Calculated properties

| Formula | Space group | Case | Functional | Third- to second-order force ratio F3/F2 in percent at classical thermal displacements | Four-phonon scattering as a percentage of all scattering of heat-carrying phonons | Tunnelling contribution as a percentage of thermal conductivity |
|---|---|---|---|---|---|---|
| Sr2MnHfSe5 | Cmc21, orthorhombic | at 600 K | r2SCAN+rVV10 | 28 | 21 | 36 |
| Mg4MnTe4Se | I-4, tetragonal | at 300 K | r2SCAN+rVV10 | 23 | 16 | 1 |